Computed values

r2SCAN+rVV10 gives a Ba_Bi center in rhombohedral bismuth(III) telluride a Q_Bader(Ba), q = -1 of 1.35 e. r2SCAN+rVV10 gives a Ba_Al center in Al4Sb3As (P-43m, no. 215) (ordered phase of the alloy) a Q_Bader(Ba), q = +1 of 1.25 e, a Q_Bader(Ba), q = 0 of 1.26 e and a Q_Bader(Ba), q = -1 of 1.27 e.